DFT results

r2SCAN+rVV10 run on PdThTe2 (#156) finished: zz component of the Th electric-field-gradient tensor in its principal axis system = 14.9 ×10²¹ V/m², η_Q(Th) = 0.00, unsigned quadrupole coupling constant (QCC) of Th = 1119 MHz, highest Th NQR frequency = 336 MHz
DFT-r2SCAN run on BaPd2Ge (#63) finished: zz component of the Ba electric-field-gradient tensor in its principal axis system = -12.6 ×10²¹ V/m², η_Q(Ba) = 0.71, unsigned quadrupole coupling constant (QCC) of Ba = 71.6 MHz, highest Ba NQR frequency = 38.7 MHz, zz component of the Pd electric-field-gradient tensor in its principal axis system = 10.8 ×10²¹ V/m², η_Q(Pd) = 0.26
DFT-r2SCAN run on TiPdZn (#107) finished: zz component of the Ti electric-field-gradient tensor in its principal axis system = 1.26 ×10²¹ V/m², η_Q(Ti) = 0.00, unsigned quadrupole coupling constant (QCC) of Ti = 7.55 MHz, highest Ti NQR frequency = 1.62 MHz, zz component of the Pd electric-field-gradient tensor in its principal axis system = -0.55 ×10²¹ V/m², η_Q(Pd) = 0.00
DFT-r2SCAN run on Li2PdTeO6 (#34) finished: zz component of the Te electric-field-gradient tensor in its principal axis system = 3.82 ×10²¹ V/m², η_Q(Te) = 0.40
DFT-r2SCAN run on Sc5InGa3 (#193) finished: zz component of the In electric-field-gradient tensor in its principal axis system = -1.24 ×10²¹ V/m², η_Q(In) = 0.00, unsigned quadrupole coupling constant (QCC) of In = 23.1 MHz, highest In NQR frequency = 3.85 MHz, zz component of the Ga electric-field-gradient tensor in its principal axis system = -5.52 ×10²¹ V/m², η_Q(Ga) = 0.01
DFT-r2SCAN run on MgTi4S8 (#166) finished: zz component of the Mg electric-field-gradient tensor in its principal axis system = -0.09 ×10²¹ V/m², η_Q(Mg) = 0.00, unsigned quadrupole coupling constant (QCC) of Mg = 0.442 MHz, highest Mg NQR frequency = 0.133 MHz
DFT-r2SCAN run on BaFeCoAs2 (I-4m2) finished: zz component of the Co electric-field-gradient tensor in its principal axis system = 5.87 ×10²¹ V/m², η_Q(Co) = 0.61, unsigned quadrupole coupling constant (QCC) of Co = 59.6 MHz, highest Co NQR frequency = 12.3 MHz, zz component of the As electric-field-gradient tensor in its principal axis system = 1.72 ×10²¹ V/m², η_Q(As) = 0.92
r2SCAN+rVV10 run on C15 CsBi2 finished: zz component of the Cs electric-field-gradient tensor in its principal axis system = 0.00 ×10²¹ V/m², zz component of the Bi electric-field-gradient tensor in its principal axis system = 59.2 ×10²¹ V/m², η_Q(Bi) = 0.00, unsigned quadrupole coupling constant (QCC) of Bi = 605 MHz, highest Bi NQR frequency = 101 MHz
DFT-r2SCAN run on EuPd3Al2 (P6/mmm) finished: zz component of the Eu electric-field-gradient tensor in its principal axis system = 4.88 ×10²¹ V/m², η_Q(Eu) = 0.00, unsigned quadrupole coupling constant (QCC) of Eu = 107 MHz, highest Eu NQR frequency = 32.0 MHz, zz component of the Pd electric-field-gradient tensor in its principal axis system = -6.15 ×10²¹ V/m², η_Q(Pd) = 0.03
DFT-r2SCAN run on NbIrP (#189) finished: zz component of the Nb electric-field-gradient tensor in its principal axis system = -9.41 ×10²¹ V/m², η_Q(Nb) = 0.22, unsigned quadrupole coupling constant (QCC) of Nb = 72.8 MHz, highest Nb NQR frequency = 12.1 MHz
r2SCAN+rVV10 run on PbLu2Te4 (P2/m) finished: zz component of the Pb electric-field-gradient tensor in its principal axis system = -9.21 ×10²¹ V/m², η_Q(Pb) = 0.32
DFT-r2SCAN run on FrMgInF6 (Imma) finished: zz component of the Fr electric-field-gradient tensor in its principal axis system = -3.10 ×10²¹ V/m², η_Q(Fr) = 0.60, zz component of the Mg electric-field-gradient tensor in its principal axis system = -1.48 ×10²¹ V/m², η_Q(Mg) = 0.01, unsigned quadrupole coupling constant (QCC) of Mg = 7.14 MHz, highest Mg NQR frequency = 2.14 MHz